DFT results

## 4H-SiC, gallium substitutional on silicon, 4H polytype, Si(h) site, q = -1, no phonon-carrier scattering, directionally averaged
HSE06 (partly with r²SCAN force constants) + T-matrix and Boltzmann transport results
remark: the same calculation in r2SCAN missed its lab check on dopants that give free carriers; the defect's scattering is probably a little low; from a small supercell, whose images affect the defect strongly
defect concentration giving ΔκL/κL,0 = −10% at 300 K: 3.8e+18 per cm³
defect concentration giving ΔκL/κL,0 = −50% at 300 K: 8.7e+19 per cm³